otherwise clean Ge(001)-2×1, reaction SiHCl2* → SiHCl* + Cl* (decomposition of an adsorbed fragment; the group's Cl moves to a surface Ge atom that is bonded to its site, and its Si atom bonds to a surface Ge atom that is bonded to its site) at neighbouring atoms of two dimers in one row (Ge-SiHCl2 and Ge-H), 2.56 nm² cell by transition-state theory on HSE06-D3(BJ)//r²SCAN+rVV10 (remark: r2SCAN+rVV10 missed its lab check on barriers; a state with two lone dangling bonds may have a lower, spin-polarized form; the reference surface relaxed to a lower form) => common logarithm of the reaction rate constant over the barrier (s⁻¹) at T = 300 °C 4.5, common logarithm of the reaction rate constant over the barrier (s⁻¹) at T = 400 °C 5.7, common logarithm of the reaction rate constant over the barrier (s⁻¹) at T = 500 °C 6.6
SiO2(0001) (α-quartz) bearing 9.7 F nm⁻², etch step (*O)2SiF2 + F(g) → (*O)SiF3 + *O• (F• breaking the Si-O back bond, from the Si side), 1.44 nm² cell by transition-state theory on rev-vdW-DF2//r²SCAN+rVV10 (remark: r2SCAN+rVV10 missed its lab check on barriers; semilocal DFT tends to lower or remove radicals' barriers) => log10(k/s⁻¹) from the adsorbed state at 25 °C 11.0, log10(k/s⁻¹) from the adsorbed state at 250 °C 11.5, log10(k/s⁻¹) from the adsorbed state at 600 °C 11.8
bare Ir(111), reaction Et* → CH2=CH2* + H* (ligand's decomposition on a metal; following C2H6 → Et* + H), 1.02 nm² cell by transition-state theory on rev-vdW-DF2//r²SCAN+rVV10 => common logarithm of the reaction rate constant over the barrier (s⁻¹) at T = 100 °C 7.4, common logarithm of the reaction rate constant over the barrier (s⁻¹) at T = 200 °C 8.5, common logarithm of the reaction rate constant over the barrier (s⁻¹) at T = 300 °C 9.3, common logarithm of the reaction rate constant over the barrier (s⁻¹) at T = 400 °C 9.8
unpassivated Ag(111) surface, reaction N2H4 → NHNH2* + H* (dissociative adsorption), 1.15 nm² cell by transition-state theory on rev-vdW-DF2//r²SCAN+rVV10 (remark: r2SCAN+rVV10 missed its lab check on barriers) => log10(k/s⁻¹) from the adsorbed state at 300 °C 0.5, log10(k/s⁻¹) from the adsorbed state at 400 °C 2.4